Simulation summary

[PBEsol on HSE06 geometries] m-hafnia, Mn substitutional on Hf (Mn(Hf)), charge -2, spin 5/2, about C1 symmetry, nucleus: O with 2 Hf at 1.98 to 1.99 Å and 1 Mn at 2.24 Å, 2.24 Å from the atom with the most spin: ¹⁷O isotropic hyperfine coupling constant = -7.12 MHz, uniaxial hyperfine constant b of the oxygen-17 nucleus (A∥ = a + 2b) = -1.49 MHz, spin-up minus spin-down electron count in the atom's Voronoi cell = 0.056 electrons
[PBEsol on HSE06 geometries] quartz (silica) (space group P3_221), Mg-F pair (Mg(Si)–F(i)), charge -2, spin 1/2, about C1 symmetry, nucleus: O with 1 Si at 1.67 Å and 1 Mg at 2.19 Å, part of the defect and with the most spin: ¹⁷O isotropic hyperfine coupling constant = -26.2 MHz, uniaxial hyperfine constant b of the oxygen-17 nucleus (A∥ = a + 2b) = -116 MHz, ¹⁷O quadrupole coupling constant = -11.4 MHz, spin-up minus spin-down electron count in the atom's Voronoi cell = 0.751 electrons